* GePtS (space group Pca2₁): GGA-PBEsol formation energy per atom -0.68 eV/atom
* TiRu3C (space group Pm-3m): optB86b-vdW formation energy per atom -0.24 eV/atom
* Ba₂SSe₃Te₂ (space group Fmm2): HSE formation energy per atom -1.12 eV/atom
* BiSbSeTe₂ (space group R-3m): DFT-LDA (remark: doubtful: it includes the strain energy of another functional's geometry) formation energy per atom -0.22 eV/atom
* Mo₂Si₂TiZr (space group P4mm): GGA-PBEsol formation energy per atom -0.60 eV/atom
* Bi₂Se₂Te (space group Immm): rSCAN (remark: doubtful: it includes the strain energy of another functional's geometry) formation energy per atom -0.29 eV/atom; vs measured: Bi2Se2Te (R-3m): formation enthalpy = -128 kJ/mol
* La4YBiO6 (space group C2/m): GGA-PBEsol formation energy per atom -2.69 eV/atom
* CTi₆Zn₂ (space group P-62m): HSE formation energy per atom -0.23 eV/atom
* Ag₂LaP₂Sr (space group P-3m1): GGA-PBEsol formation energy per atom -0.83 eV/atom
* Mg₂Ti₃ (space group R-3m): r²SCAN formation energy per atom 0.21 eV/atom
* Br₅ClCs₂Ge (space group I4mm): HSE formation energy per atom -1.32 eV/atom
* LiSbSr (space group P4/nmm): PET-OMat-S (machine-learned potential) formation energy per atom -0.95 eV/atom
* Al₂BaTe₄ (space group Cccm): PET-OMAD-S (machine-learned potential) formation energy per atom -0.86 eV/atom
* La₂LiO₆Ru (space group C2/m): DFT-LDA (remark: not the ground state; doubtful: it includes the strain energy of another functional's geometry) formation energy per atom -2.80 eV/atom
* Co₃PtRu₂V₂ (space group Fmmm): HSE formation energy per atom 0.03 eV/atom
* F₅K₂MoO (space group I4mm): BEEF-vdW formation energy per atom -2.76 eV/atom